Q: What does MS0 give for a thin film exposing the (111) face of CeO2 (about 9 Å thick)?
A: The VBM depth below vacuum is 6.48 eV.

Q: What does rVV10 give for a two-dimensional (2D) nanosheet of monoclinic PbMn2I6 (C2/m) (2 layers)?
A: The VBM depth below vacuum is 5.68 eV.